First-principles data

NaCrW2O8 [P2/c]; r2SCAN+U; bulk over shear modulus: 1.95; longitudinal sound speed: 5.10 km/s; transverse sound speed: 2.82 km/s; mean sound speed: 3.14 km/s; Debye temperature: 413 K; minimum lattice thermal conductivity: 1.2 W/(m K)
Ta5Co4P4 [I4/m]; r2SCAN (remark: metallic, and in good metals electrons carry most of the heat); bulk over shear modulus: 1.89; longitudinal sound speed: 5.85 km/s; transverse sound speed: 3.26 km/s; mean sound speed: 3.63 km/s; Debye temperature: 459 K; minimum lattice thermal conductivity: 1.2 W/(m K)
Ca2ScTaO6 [P21/m]; r2SCAN; bulk over shear modulus: 1.72; longitudinal sound speed: 7.35 km/s; transverse sound speed: 4.21 km/s; mean sound speed: 4.67 km/s; Debye temperature: 604 K; minimum lattice thermal conductivity: 1.7 W/(m K)
Mg₂Ir₅AlB₂ [P4/mbm]; r2SCAN (remark: metallic, and in good metals electrons carry most of the heat); bulk over shear modulus: 1.89; longitudinal sound speed: 5.41 km/s; transverse sound speed: 3.01 km/s; mean sound speed: 3.36 km/s; Debye temperature: 427 K; minimum lattice thermal conductivity: 1.2 W/(m K)
NaCl-type LaN; r2SCAN; bulk over shear modulus: 1.83; longitudinal sound speed: 5.78 km/s; transverse sound speed: 3.25 km/s; mean sound speed: 3.62 km/s; Debye temperature: 406 K; minimum lattice thermal conductivity: 0.97 W/(m K); vs experiment: Debye temperature = 300 K (B1, calorimetric, computed per mole of metal atoms, not per mole of all atoms, low-temperature specific heat)
Mg₅MnRh₆ [Cmmm]; r2SCAN (remark: metallic, and in good metals electrons carry most of the heat); bulk over shear modulus: 1.86; longitudinal sound speed: 5.53 km/s; transverse sound speed: 3.10 km/s; mean sound speed: 3.45 km/s; Debye temperature: 421 K; minimum lattice thermal conductivity: 1.1 W/(m K)
HfZrSn₄ [Amm2]; r2SCAN (remark: metallic, and in good metals electrons carry most of the heat); bulk over shear modulus: 1.85; longitudinal sound speed: 4.17 km/s; transverse sound speed: 2.34 km/s; mean sound speed: 2.60 km/s; Debye temperature: 273 K; minimum lattice thermal conductivity: 0.61 W/(m K)
C₄H₁₀CuN₂O₄ [C2/m]; r2SCAN+rVV10; bulk over shear modulus: 3.00; longitudinal sound speed: 4.65 km/s; transverse sound speed: 2.23 km/s; mean sound speed: 2.51 km/s; Debye temperature: 371 K; minimum lattice thermal conductivity: 1.2 W/(m K)
YbNiH₃ [Pm3̄m]; r2SCAN (remark: metallic, and in good metals electrons carry most of the heat); bulk over shear modulus: 1.93; longitudinal sound speed: 4.59 km/s; transverse sound speed: 2.54 km/s; mean sound speed: 2.83 km/s; Debye temperature: 413 K; minimum lattice thermal conductivity: 1.3 W/(m K)
LiCeP₄O₁₂ [C2/c]; r2SCAN+U; bulk over shear modulus: 1.69; longitudinal sound speed: 5.52 km/s; transverse sound speed: 3.18 km/s; mean sound speed: 3.53 km/s; Debye temperature: 447 K; minimum lattice thermal conductivity: 1.2 W/(m K)
MnHfTe₄ [P2/m]; r2SCAN+rVV10 (remark: metallic, and in good metals electrons carry most of the heat); bulk over shear modulus: 2.13; longitudinal sound speed: 2.60 km/s; transverse sound speed: 1.39 km/s; mean sound speed: 1.56 km/s; Debye temperature: 151 K; minimum lattice thermal conductivity: 0.32 W/(m K)
Sr₄Pd₂Ga₃ [C2/m]; r2SCAN (remark: metallic, and in good metals electrons carry most of the heat); bulk over shear modulus: 2.13; longitudinal sound speed: 3.40 km/s; transverse sound speed: 1.83 km/s; mean sound speed: 2.04 km/s; Debye temperature: 201 K; minimum lattice thermal conductivity: 0.43 W/(m K)
CaIrPdSi2 [I-4m2]; r2SCAN (remark: metallic, and in good metals electrons carry most of the heat); bulk over shear modulus: 2.08; longitudinal sound speed: 5.19 km/s; transverse sound speed: 2.81 km/s; mean sound speed: 3.13 km/s; Debye temperature: 363 K; minimum lattice thermal conductivity: 0.91 W/(m K)
VFe₂Rh [P4/mmm]; r2SCAN (remark: metallic, and in good metals electrons carry most of the heat); bulk over shear modulus: 3.33; longitudinal sound speed: 5.42 km/s; transverse sound speed: 2.51 km/s; mean sound speed: 2.83 km/s; Debye temperature: 360 K; minimum lattice thermal conductivity: 1.1 W/(m K)
ScTaV2O6 [R3]; r2SCAN+U; bulk over shear modulus: 2.37; longitudinal sound speed: 6.71 km/s; transverse sound speed: 3.49 km/s; mean sound speed: 3.90 km/s; Debye temperature: 518 K; minimum lattice thermal conductivity: 1.5 W/(m K)
CaZn2N2 [P-3m1]; r2SCAN; bulk over shear modulus: 1.50; longitudinal sound speed: 6.88 km/s; transverse sound speed: 4.09 km/s; mean sound speed: 4.53 km/s; Debye temperature: 585 K; minimum lattice thermal conductivity: 1.6 W/(m K)